Task: estimate the HSE06 (partly with r²SCAN force constants) + T-matrix and Boltzmann transport result for a boron substitutional on nitrogen (BN) in AlN (defect charge +4, off-center B resembling an interstitial next to a vacancy, scattering by free carriers excluded, 1e20 defects per cm³, mean over crystal directions) (remark: the same calculation in r2SCAN missed its lab check on dopants that give free carriers; the defect's scattering is probably a little low).
Answer: lattice thermal conductivity (LTC) at T = 200 K 184 W/(m K), lattice thermal conductivity (LTC) at T = 400 K 93.9 W/(m K) and lattice thermal conductivity (LTC) at T = 600 K 68.3 W/(m K)

Task: estimate the r²SCAN-D4//ωB97X-D3(BJ) result for gaseous TaF4(NHtBu) (name: (tert-butylamido)tetrafluorotantalum) (remark: not checked against measurements).
Answer: vertical ionisation energy (VIE) 9.73 eV, vertical EA 0.38 eV, adiabatic EA 0.66 eV and VDE (anion) 1.34 eV

Q: What does r²SCAN give for an O atom (bonded to 2 In and 2 Zn; 3.21 Å from the defect) at interstitial H (charge -1; as H on metal; nearest metals Zn at 1.7 Å, In at 2.0 Å, Ga at 2.7 Å, In at 3.2 Å and In at 3.3 Å) in amorphous In-Ga-Zn oxide (In:Ga:Zn = 2:1:1) (remark: not checked against measurements; a learned potential made the glass; usually not the lowest form at this charge; without the cell's charged background, about 0.2 eV higher per unit of positive charge; with the core hole its sign may differ)?
A: The initial-state O 1s core-level binding energy shift relative to the O average in the defect-free film is 0.54 eV and the initial-state O 1s core-level shift (CLS) from the same atom's binding energy in the pristine structure is -0.05 eV.

Task: estimate the r²SCAN-D4//ωB97X-D3(BJ) result for the formation of neutral F and a weakly bound [TaF4(thf)]⁻ fragment cluster by DEA to TaF5(thf) in the gas phase (thf: tetrahydrofuran) (remark: not checked against measurements).
Answer: Eth (thermochemical, 0 K) 5.39 eV

Task: estimate the HSE result for interstitial O in amorphous In-Ga-Zn oxide (In:Ga:Zn = 1:4:1) (at a site where it rests at charge 0 as a peroxide ion, with O bonded to Ga at 1.96 Å, In at 2.28 Å, and O bonded to Ga at 1.97 Å, Ga at 2.11 Å) (remark: a learned potential made the glass; not checked against measurements, and a related check on crystals missed; a single hole may be bound too weakly; one site in one model).
Answer: E_CBM - E(0/-) 0.36 eV, E_CBM - E(-/2-) 1.68 eV, E(0/-) - E_VBM 2.51 eV and E(-/2-) - E_VBM 1.19 eV

Task: estimate the RPBE//rev-vdW-DF2 result for the C2H4–TiSi2(131) adsorption system (Strukturbericht C54 substrate, Si/Ti termination, Miller indices in the a < b < c setting) (remark: the same calculation in rev-vdW-DF2 missed its lab check on binding energies).
Answer: G_ads (harmonic), 10 Pa, 200 °C 0.64 eV, G_ads (harmonic), 10 Pa, 300 °C 0.90 eV and G_ads (harmonic), 10 Pa, 400 °C 1.17 eV

Q: What does PBE0-D3(BJ)//ωB97X-D3(BJ) give for the gas-phase dissociative ionization e⁻ + ZnEt2(NMe3) → ZnEt2 + NMe3⁺ + 2 e⁻ (remark: not checked against measurements)?
A: The Eth (thermochemical, 0 K) is 7.97 eV.

Task: estimate the r²SCAN on HSE06 geometries result for a chromium substitutional on hafnium (CrHf) in monoclinic HfO2 (q = 0, S = 1, approximate C1 symmetry).
Answer: net spin magnetization summed over all Cr sites 2.03 electrons, net spin magnetization summed over all Hf sites 0.03 electrons and net spin magnetization summed over all O sites -0.06 electrons

Q: What does LDA + Kubo-Greenwood on PBEsol geometries give for randomly placed Ta vacancies in TaC in Fm-3m (2.9 per 100 lattice sites, or 6% of the Ta sites, atoms at rest, averaged over directions) (remark: not checked against measurements)?
A: The ρ_res is 34.8 micro-ohm cm and the concentration-normalised residual resistivity of the defects is 12 μΩ cm per % of sites.

Q: What does ωB97M-V/SMD//B3LYP-D4 give for Ge–Si bond oxidation in GeH2(SiH3)-SiH3 (SiGe model cluster) by aqueous HO2⁻ (6 more waters included explicitly, 1 mol dm⁻³ etchant, oxidation proceeds stepwise) (remark: this method missed its lab check)?
A: The relative electronic energy of the pre-reactive complex (separated reactants set to zero) is -28.0 kJ/mol, the electronic energy of the first transition state (Si-O bond formation) relative to the separated reactants is -20.8 kJ/mol, the electronic energy of the intermediate relative to the separated reactants (with the bond whole) is -40.7 kJ/mol, the electronic energy of the second transition state relative to the separated reactants (Ge-O forms, Ge-Si breaks, O-O breaks and H transfer) is -0.2 kJ/mol and the ΔE_elec of the product complex vs. separated reactants is -477.3 kJ/mol.

Task: estimate the scalar-relativistic PBE0 result for a free pair of neutral beryllium and copper atoms (lowest electronic state found, relative to the separated-atom limit) (remark: not checked against measurements).
Answer: interatomic potential energy U(r) at r = 0.8 Å 48.09 eV, interatomic potential energy U(r) at r = 0.9 Å 29.15 eV, interatomic potential energy U(r) at r = 1 Å 18.16 eV, interatomic potential energy U(r) at r = 1.1 Å 11.46 eV, interatomic potential energy U(r) at r = 1.2 Å 7.124 eV and interatomic potential energy U(r) at r = 1.3 Å 4.197 eV

Task: estimate the r²SCAN+rVV10 result for a full inhibitor layer of trimethoxy(propyl)silane (bound by Si(nPr)(OMe)3 + H* → SiC5H13O2* + CH4O) on amorphous TiO2 with 4.1 OH per nm² (1.46 nm² cell, 2.0 molecules per nm²) (remark: one patch of a glass that a learned potential made; sensitive to the site).
Answer: highest occupied level of the slab relative to vacuum -6.54 eV and E_CBM − E_vac of the slab -3.84 eV

Task: estimate the HISS result for Si_3≡Si• + Cl near the Al2O3/Si(001) interface (0.9 Å deep in Si, interface 1, top Al2O3/Si(001) interface) (remark: one site in one model; the site was built around H, so may be tight; a lower structure may be missing; the passivant also bonds to other atoms; not checked against measurements).
Answer: energy of the passivation reaction with respect to free Cl2 molecules, for a Fermi level at the center of the Si bandgap (negative values exothermic) -1.34 eV and defect passivation energy with HCl as the reactant and 1/2 H2 as the byproduct (Fermi energy at the center of the silicon bandgap, negative if exothermic) -0.32 eV

Task: estimate the RPBE//rev-vdW-DF2 result for TiN(100) slab with N/Ti termination and a CH3C adsorbate layer (periodic surface cell of 1.07 square nanometres) (remark: not checked against measurements).
Answer: adsorbate formation energy averaged over the layer, 7.5 nm⁻², with chemical potentials set by CH4(g) and H2(g) 3.96 eV, adsorbate formation energy averaged over the layer, 8.4 nm⁻², with chemical potentials set by CH4(g) and H2(g) 4.12 eV, adsorbate formation energy averaged over the layer, 9.3 nm⁻², with chemical potentials set by CH4(g) and H2(g) 4.30 eV and adsorbate formation energy averaged over the layer, 11.2 nm⁻², with chemical potentials set by CH4(g) and H2(g) 4.64 eV

Q: What does CCSD(T)//ωB97X-D3(BJ) give for PtBr2⁺ formation from gas-phase PtBr3 (e⁻ + PtBr3 → PtBr2⁺ + Br + 2e⁻) (remark: not checked against measurements; a ground state's spin is unsure)?
A: The Eth (thermochemical, 0 K) is 11.57 eV.

Task: estimate the DD-PBE0 on HSE06 geometries result for a defect pair of an aluminum substitutional on silicon and a fluorine substitutional on oxygen (AlSi–FO) in alpha-quartz SiO2 (charge +1, spin 1/2, about C1 symmetry, nucleus: O with 1 Si at 1.65 Å and 1 Al at 1.72 Å, with the most spin) (remark: HSE06, which gave the structure, may spread the hole too far; the sign means little, as η is near 1).
Answer: e²qQ/h for ¹⁷O 9.08 MHz